When amorphous Al54Y46 oxynitride with 12% N is calculated with r2SCAN+rVV10 (remark: a learned potential made the glass), the optical dielectric constant is 3.55 and the ε_static is 14.0. We ran r2SCAN+rVV10 on amorphous Nb40Ta30Ti30 oxide (remark: a learned potential made the glass) and found that its k_min(300 K) in the Cahill-Pohl model is 0.87 W/m·K, its Cahill minimum lattice thermal conductivity κ_min at high temperature is 0.95 W/m·K, its longitudinal sound velocity v_l is 4.64 km s⁻¹ and its transverse sound speed c_T is 2.50 km s⁻¹. We ran r2SCAN+rVV10 on Ge44Te36As20 glass (remark: a learned potential made the glass; this method failed its lab check; its conductivities tend to be low) and found that its k_AF (T = 600 K) is 0.173 W/m·K. We ran r2SCAN+rVV10 on amorphous La69Hf18Si13 oxide (remark: a learned potential made the glass) and found that its harmonic lattice specific heat C_V at 500 K is 0.382 J/(g K) and its harmonic lattice specific heat C_V at 600 K is 0.392 J/(g K). When Sn_Si in La18.18O63.64Si18.18 glass is calculated with HSE06 hybrid DFT (remark: this method failed its lab check; a learned potential made the glass; the carrier often lies away from the defect), the σ of ε(+1/0) − E_VBM over sites is 0.37 eV. We ran r2SCAN with HSE06's shift on amorphous In70Sn18W12 oxide (remark: a learned potential made the glass) and found that its calculated optical gap E_opt from Tauc extrapolation is 2.978 eV and its refractive index n at λ = 633 nm is 2.146. When SiO2-P2O5-Al2O3 glass (molar ratio 83:8.8:8.2) is calculated with r2SCAN+rVV10 (remark: a learned potential made the glass; the cells have voids; this method failed its lab check; its conductivities tend to be low), the k_AF (T = 100 K) is 0.458 W/m·K, the k_AF (T = 150 K) is 0.636 W/m·K, the k_AF (T = 200 K) is 0.760 W/m·K, the k_AF (T = 250 K) is 0.851 W/m·K, the k_AF (T = 400 K) is 1.01 W/m·K and the k_AF (T = 500 K) is 1.08 W/m·K. When F_O in Hf33.33O66.67 glass (site-averaged, E_F at the VBM, chemical potentials referenced to molecular F2 and O2) is calculated with HSE06 hybrid DFT (remark: this method failed its lab check; a learned potential made the glass), the formation energy of the +1 charge state is -3.49 eV and the formation energy of the -1 charge state is 6.14 eV.